DFT results

r2SCAN+rVV10 run on rhombohedral YMgS2 (R-3m) finished: spectral width of the transparent region above the lowest plasmon frequency = 0.00 eV, bandwidth of hyperbolic dispersion = 0.67 eV, chroma in the L*a*b* color space = 17, lightness L* = 46, a* = 16, b* component in CIE L*a*b* color space = 6
r2SCAN run on rhombohedral LiZr2N2Br2 (R-3m) finished: spectral width of the transparent region above the lowest plasmon frequency = 0.06 eV, bandwidth of hyperbolic dispersion = 0.39 eV, chroma in the L*a*b* color space = 2, lightness L* = 39, a* = 0.00, b* component in CIE L*a*b* color space = -2
r2SCAN run on AgS2 (Pnnm) finished: spectral width of the transparent region above the lowest plasmon frequency = 0.00 eV, bandwidth of hyperbolic dispersion = 0.00 eV, chroma in the L*a*b* color space = 45, lightness L* = 47, a* = 40, b* component in CIE L*a*b* color space = 20
r2SCAN+rVV10 run on rhombohedral Li2ZnGa (R-3m) finished: spectral width of the transparent region above the lowest plasmon frequency = 0.00 eV, bandwidth of hyperbolic dispersion = 0.00 eV, chroma in the L*a*b* color space = 49, lightness L* = 68, a* = 49, b* component in CIE L*a*b* color space = 7
r2SCAN run on orthorhombic CaPdAs (Pnma) finished: spectral width of the transparent region above the lowest plasmon frequency = 0.00 eV, bandwidth of hyperbolic dispersion = 0.00 eV, chroma in the L*a*b* color space = 16, lightness L* = 56, a* = -3, b* component in CIE L*a*b* color space = -16
r2SCAN run on hexagonal Li3Ge (P6_3/mmc) finished: spectral width of the transparent region above the lowest plasmon frequency = 0.00 eV, bandwidth of hyperbolic dispersion = 0.00 eV, chroma in the L*a*b* color space = 13, lightness L* = 60, a* = 12, b* component in CIE L*a*b* color space = -6
r2SCAN run on tetragonal SrPtN (P4/mmm) finished: spectral width of the transparent region above the lowest plasmon frequency = 0.00 eV, bandwidth of hyperbolic dispersion = 2.55 eV, chroma in the L*a*b* color space = 1, lightness L* = 74, a* = -1, b* component in CIE L*a*b* color space = -1
r2SCAN run on Mg3Cu2Sn3 (P3m1) finished: spectral width of the transparent region above the lowest plasmon frequency = 0.00 eV, bandwidth of hyperbolic dispersion = 0.00 eV, chroma in the L*a*b* color space = 37, lightness L* = 71, a* = 37, b* component in CIE L*a*b* color space = -4
r2SCAN+rVV10 run on trigonal Hg2InNbF6 (P3) finished: spectral width of the transparent region above the lowest plasmon frequency = 1.72 eV, bandwidth of hyperbolic dispersion = 1.58 eV, chroma in the L*a*b* color space = 5, lightness L* = 75, a* = 4, b* component in CIE L*a*b* color space = 3
r2SCAN run on tetragonal Cs2Bi2O5 (P4/mmm) finished: spectral width of the transparent region above the lowest plasmon frequency = 0.00 eV, bandwidth of hyperbolic dispersion = 1.30 eV, chroma in the L*a*b* color space = 6, lightness L* = 45, a* = 6, b* component in CIE L*a*b* color space = 2
r2SCAN run on tetragonal CsBr3F (P4/mmm) finished: spectral width of the transparent region above the lowest plasmon frequency = 0.37 eV, bandwidth of hyperbolic dispersion = 1.45 eV, chroma in the L*a*b* color space = 35, lightness L* = 52, a* = 25, b* component in CIE L*a*b* color space = 24
r2SCAN run on Hg2Ta3S6 (P-6m2) finished: spectral width of the transparent region above the lowest plasmon frequency = 0.58 eV, bandwidth of hyperbolic dispersion = 0.70 eV, chroma in the L*a*b* color space = 5, lightness L* = 63, a* = 0.00, b* component in CIE L*a*b* color space = 5
r2SCAN run on rhombohedral Li4AgH3 (R-3m) finished: spectral width of the transparent region above the lowest plasmon frequency = 0.64 eV, bandwidth of hyperbolic dispersion = 0.79 eV, chroma in the L*a*b* color space = 43, lightness L* = 76, a* = 2, b* component in CIE L*a*b* color space = 43
r2SCAN run on PtAuAl4 (P4/mmm) finished: spectral width of the transparent region above the lowest plasmon frequency = 0.00 eV, bandwidth of hyperbolic dispersion = 0.00 eV, chroma in the L*a*b* color space = 55, lightness L* = 92, a* = -12, b* component in CIE L*a*b* color space = 54
r2SCAN run on orthorhombic ZrSCl (Pmmn) finished: spectral width of the transparent region above the lowest plasmon frequency = 0.43 eV, bandwidth of hyperbolic dispersion = 1.99 eV, chroma in the L*a*b* color space = 27, lightness L* = 66, a* = 1, b* component in CIE L*a*b* color space = 27
r2SCAN run on rhombohedral YThP2 (R-3m) finished: spectral width of the transparent region above the lowest plasmon frequency = 0.26 eV, bandwidth of hyperbolic dispersion = 0.00 eV, chroma in the L*a*b* color space = 6, lightness L* = 60, a* = -2, b* component in CIE L*a*b* color space = -5
r2SCAN run on rhombohedral PdAuAl4 (R-3m) finished: spectral width of the transparent region above the lowest plasmon frequency = 0.00 eV, bandwidth of hyperbolic dispersion = 0.00 eV, chroma in the L*a*b* color space = 60, lightness L* = 89, a* = -1, b* component in CIE L*a*b* color space = 60
r2SCAN+rVV10 run on trigonal BaMg2IrH8 (P-3m1) finished: spectral width of the transparent region above the lowest plasmon frequency = 1.24 eV, bandwidth of hyperbolic dispersion = 0.09 eV, chroma in the L*a*b* color space = 17, lightness L* = 26, a* = 0.00, b* component in CIE L*a*b* color space = -17
r2SCAN run on WI2F6 (Fmmm) finished: spectral width of the transparent region above the lowest plasmon frequency = 1.77 eV, bandwidth of hyperbolic dispersion = 3.85 eV, chroma in the L*a*b* color space = 0.00, lightness L* = 66, a* = 0.00, b* component in CIE L*a*b* color space = 0.00
r2SCAN run on NaHg (Pm-3m) finished: spectral width of the transparent region above the lowest plasmon frequency = 0.15 eV, bandwidth of hyperbolic dispersion = 0.00 eV, chroma in the L*a*b* color space = 48, lightness L* = 97, a* = -17, b* component in CIE L*a*b* color space = 45
r2SCAN+rVV10 run on trigonal LiHfS2 (P-3m1) finished: spectral width of the transparent region above the lowest plasmon frequency = 0.64 eV, bandwidth of hyperbolic dispersion = 1.25 eV, chroma in the L*a*b* color space = 35, lightness L* = 43, a* = 30, b* component in CIE L*a*b* color space = -19
r2SCAN+rVV10 run on half-Heusler MgPtSb finished: spectral width of the transparent region above the lowest plasmon frequency = 0.00 eV, bandwidth of hyperbolic dispersion = 0.00 eV, chroma in the L*a*b* color space = 38, lightness L* = 56, a* = 38, b* component in CIE L*a*b* color space = -2
r2SCAN run on monoclinic Sc3Ti2N5 (C2/m) finished: spectral width of the transparent region above the lowest plasmon frequency = 0.00 eV, bandwidth of hyperbolic dispersion = 0.00 eV, chroma in the L*a*b* color space = 11, lightness L* = 48, a* = -7, b* component in CIE L*a*b* color space = -9
r2SCAN run on SrBiI (P4/nmm) finished: spectral width of the transparent region above the lowest plasmon frequency = 0.01 eV, bandwidth of hyperbolic dispersion = 2.11 eV, chroma in the L*a*b* color space = 50, lightness L* = 78, a* = 3, b* component in CIE L*a*b* color space = 50
r2SCAN run on K2Sr2Sb4I3 (I4/mmm) finished: spectral width of the transparent region above the lowest plasmon frequency = 0.00 eV, bandwidth of hyperbolic dispersion = 2.48 eV, chroma in the L*a*b* color space = 22, lightness L* = 82, a* = -4, b* component in CIE L*a*b* color space = 21
r2SCAN run on cubic Sc3TlB (Pm-3m) finished: spectral width of the transparent region above the lowest plasmon frequency = 0.00 eV, bandwidth of hyperbolic dispersion = 0.00 eV, lightness L* = 74, lowest principal plasma energy = 2.84 eV, Q_LSP (−ε′/ε″) at 633 nm = 0.00
r2SCAN run on B2 PdAl (Pm-3m) finished: spectral width of the transparent region above the lowest plasmon frequency = 0.00 eV, bandwidth of hyperbolic dispersion = 0.00 eV, chroma in the L*a*b* color space = 47, lightness L* = 78, a* = 32, b* component in CIE L*a*b* color space = 34
r2SCAN run on monoclinic ordered K0.5Na0.5Cu2S2 (P2/m) finished: spectral width of the transparent region above the lowest plasmon frequency = 0.19 eV, bandwidth of hyperbolic dispersion = 1.39 eV, chroma in the L*a*b* color space = 28, lightness L* = 45, a* = 22, b* component in CIE L*a*b* color space = 17
r2SCAN+rVV10 run on monoclinic NaCa3Ag2O6 (Cm) finished: spectral width of the transparent region above the lowest plasmon frequency = 0.00 eV, bandwidth of hyperbolic dispersion = 1.74 eV, chroma in the L*a*b* color space = 16, lightness L* = 56, a* = 5, b* component in CIE L*a*b* color space = 16
r2SCAN+rVV10 run on delafossite CoPdO2 finished: spectral width of the transparent region above the lowest plasmon frequency = 0.00 eV, Q_LSP (−ε′/ε″) at 633 nm = 0.00
r2SCAN+rVV10 run on orthorhombic Cu3Te2Se (Cmcm) finished: spectral width of the transparent region above the lowest plasmon frequency = 0.00 eV, bandwidth of hyperbolic dispersion = 0.20 eV, chroma in the L*a*b* color space = 48, lightness L* = 71, a* = 15, b* component in CIE L*a*b* color space = 45
r2SCAN run on rhombohedral Li3Cu2S3 (R-3m) finished: spectral width of the transparent region above the lowest plasmon frequency = 2.30 eV, bandwidth of hyperbolic dispersion = 0.71 eV, chroma in the L*a*b* color space = 11, lightness L* = 31, a* = -3, b* component in CIE L*a*b* color space = -11